PBE+D3(BJ) predicts that dilithium cuprate (C2/m, no. 12) (remark: doubtful: it includes the strain energy of another functional's geometry) has an energy difference ΔE with respect to the Immm ordered configuration of 195.9 meV/atom.
PBE predicts that Fe3Co2Ni (P2/m, no. 10) (ε_biax = -1% in the (100) plane) has an a-axis length of 6.296 Å, a b lattice parameter of 2.800 Å, a c-axis lattice parameter of 7.982 Å, a ρ_calc of 8.391 g/cm³, a mean NN distance of 2.430 Å and a minimum first-shell distance around Co of 2.425 Å.